Computed values

MnAu5 (P-62m), at 6 GPa by DFT (r2SCAN) → volume change -3.763 %
ordered Sn0.125Ge0.75Si0.125 (P3m1, no. 156), P = 0.5 GPa by DFT (r2SCAN) → volume change -0.714 %
V4Mo (R-3m), at 4 GPa by DFT (r2SCAN) → volume change -1.861 %
ordered PtS0.6SeTe0.4 (P3m1, no. 156), P = 8 GPa by r2SCAN+D3(BJ) → volume change -12.81 %
ordered Cd0.25Hg0.75Te (I-42m, no. 121), P = 1 GPa by DFT (r2SCAN) → volume change -2.321 %
TiPtS2Se2 (P-3m1, no. 164), P = 3 GPa by r2SCAN+D3(BJ) → volume change -6.784 %
ordered Sn0.25Si0.25Ge0.5 (P3m1, no. 156), P = 3 GPa by DFT (r2SCAN) → volume change -4.093 %
1T-PtS2 (P-3m1), at 6 GPa by r2SCAN+D3(BJ) → volume change -11.91 %
HfZr2S2Se4 (P3m1, no. 156), P = 1.5 GPa by r2SCAN+D3(BJ) → volume change -4.112 %
ordered In0.5Al0.5N (P3m1, no. 156), P = 2 GPa by DFT (r2SCAN) → volume change -1.160 %
In2Te (R-3m), at 4 GPa by DFT (r2SCAN) → volume change -10.70 %
α-GeTe (R3m), at 2 GPa by DFT (r2SCAN) → volume change -5.485 %
ordered Mg0.5Cd0.5Se0.5Te0.5 (R3m, no. 160), P = 2 GPa by DFT (r2SCAN) → volume change -4.131 %
F (R-3m), at 1.5 GPa by r2SCAN+D3(BJ) (remark: doubtful) → volume change -12.53 %
AlTe (R3m), at 4 GPa by r2SCAN+D3(BJ) → volume change -10.71 %
TiSnPtS6 (R3), at 8 GPa by r2SCAN+D3(BJ) → volume change -13.82 %
LiO (P-62m, no. 189), P = 9 GPa by DFT (r2SCAN) → volume change -8.667 %
ordered In0.8Ga0.2As0.2Sb0.8 (R3m, no. 160), P = 3 GPa by DFT (r2SCAN) → volume change -5.439 %
N (C2/c, no. 15), P = 2 GPa by rVV10 → volume change -20.62 %
ordered Ge0.25Si0.75 (P-4m2, no. 115), P = 2 GPa by DFT (r2SCAN) → volume change -2.083 %
Si4C3Ge (I-42m), at 5 GPa by hybrid DFT (HSE06) → volume change -2.690 %
CsNbCl6 (R-3, no. 148), P = 8 GPa by hybrid DFT (HSE06) → volume change -29.85 %
chalcopyrite CuInS2, P = 3 GPa by DFT (r2SCAN) → volume change -3.550 %
ordered Mg0.5Zn0.5O (P-4m2, no. 115), P = 1.5 GPa by DFT (r2SCAN) → volume change -1.052 %
La2FeZnO6 (R-3, no. 148), P = 5 GPa by DFT-PBEsol → volume change -2.619 %
ordered AlP0.5As0.25Sb0.25 (R3m, no. 160), P = 2 GPa by DFT (r2SCAN) → volume change -2.480 %
scheelite-type LuVO4 (I41/a), at 20 GPa by hybrid DFT (HSE06) → volume change -9.562 %
Ta2CoRu5 (I4/mmm, no. 139), P = 3 GPa by DFT (r2SCAN) → volume change -1.003 %
V2S3 (R-3c, no. 167), P = 4 GPa by DFT (r2SCAN) → volume change -2.900 %
ordered In0.2Al0.8P0.6As0.4 (R3m, no. 160), P = 3 GPa by DFT (r2SCAN) → volume change -3.443 %
ordered Ga0.4Al0.6N (I4/mmm, no. 139), P = 4 GPa by DFT (r2SCAN) → volume change -1.455 %
ordered CoNiAs0.25P0.75 (I4mm, no. 107), P = 10 GPa by DFT (r2SCAN) → volume change -4.314 %